PBEsol gives Bi2 In1 S4 Tl1 [No. 166] (2/2 superlattice) a formation energy of -0.41 eV per atom.

PBEsol gives Ga1 Hf2 N1 [No. 194] a formation energy of -1.23 eV per atom.

r²SCAN predicts that Cd2 Ga1 Li1 O4 [No. 121] has a formation energy of -1.65 eV per atom.

PET-OMAD-S (machine-learned potential) predicts that Mg2Pt5Cu [I4/mmm] has a formation energy of -0.55 eV per atom.

HSE06 predicts that Co3 Ga3 Hf2 Ni3 Zr1 [No. 44] (remark: doubtful: it includes the strain energy of another functional's geometry) has a formation energy of -0.64 eV per atom.

r2SCAN+D4+SOC predicts that ZnIn4Sb4S [R3m] (remark: doubtful: it includes the strain energy of another functional's geometry) has a formation energy of -0.27 eV per atom.

MACE-MPA-0 (machine-learned potential) gives Cl4 K1 Rb2 Tl1 [No. 10] a formation energy of -1.82 eV per atom.

HSE06 predicts that Ba2Ir [P63mc] has a formation energy of -0.11 eV per atom.

HSE06 predicts that Sr2LaFeO6 [Fm-3m] (remark: not the ground state) has a formation energy of -2.34 eV per atom.

PET-OMAD-S (machine-learned potential) predicts that Ca1 Ga2 Se2 Te2 [No. 5] has a formation energy of -0.77 eV per atom.

HSE06 predicts that Ca2 Eu1 Zn2 [No. 65] has a formation energy of -0.16 eV per atom.

MACE-MPA-0 (machine-learned potential) gives Al1 Ga2 N2 P1 [No. 156] a formation energy of -0.51 eV per atom.

MS-B86bl predicts that RuCuTi2 [Fm-3m] has a formation energy of -0.41 eV per atom.

PET-OMat-S (machine-learned potential) gives Ir2 Mn1 Ta1 [No. 119] (remark: not the ground state) a formation energy of -0.44 eV per atom.

r²SCAN gives ZnInGe3 [Cm] a formation energy of 0.25 eV per atom.

HSE06 gives LaCrSi2 [Cmcm] (remark: not the ground state) a formation energy of -0.56 eV per atom.